DFT results

* BaZrPd2Sb2 [P-3m1]: PET-OMAD-S (machine-learned potential) (remark: without LO-TO splitting) highest zone-center phonon frequency 180 cm-1
* NbW, film with its surfaces parallel to the (111) planes, approximately 7 Å thick, with Ta on the outermost Nb sites: HLE17 work function 3.91 eV
* Sn4GeSi9 [Cm], neutral vacant Sn site (Va(Sn)) (site 4 of 4), supercell size: 42 atoms, reference: pure elements: optPBE-vdW (remark: doubtful: it includes the strain energy of another functional's geometry) formation energy 0.94 eV
* YLuO3 [R-3], (0001)-oriented surface, 14.9-Å-thick slab: r2SCAN electron affinity 0.77 eV
* La2CoPt3Ge4 [C222], Pd atom occupying a Pt lattice site (Pd(Pt)) (4-fold site), substituted fraction x = 1/9: HSE06 density of states within about 0.4 eV of the Fermi level 0.381 states/eV per atom, spin polarisation near the Fermi level -6.07 %, net spin moment of the cell 5.778 μB, largest spin moment on one atom 1.928 μB
* Mo2VReTe8 [Imm2], neutral interstitial Mo (Mo(i)), simulation box of 24 atoms: r2SCAN+rVV10 (remark: doubtful) largest shift of a host atom 0.508 Å
* epsilon-FeSi [P213], (001) surface, 4.4 Å film: r2SCAN work function 4.35 eV
* A15 Nb3Te: vdW-DF-cx density of states within about 0.4 eV of the Fermi level 0.527 states/eV per atom
* Pd4BiAs3 [Imm2], (010)-oriented surface, 12.0-Å-thick slab: optB88-vdW density of states within about 0.2 eV of the Fermi level 0.543 states/eV per atom
* Zr3O2 [R-3c]: LDA (remark: doubtful: it includes the strain energy of another functional's geometry) formation energy -2.48 eV/atom
* Rb3MnH5 [I4/mcm], neutral H vacancy (1-fold site), 36-atom cell: r2SCAN+rVV10 (remark: not the ground state; doubtful: the run may have ended in a false, metastable or unconverged electronic or spin state) net spin moment of the cell 19 μB
* wurtzite MgSe [P63mc], Ir atom occupying a Mg lattice site (Ir(Mg)), 6.25% Ir-doped: LDA net spin moment of the cell 3 μB, largest spin moment on one atom 1.782 μB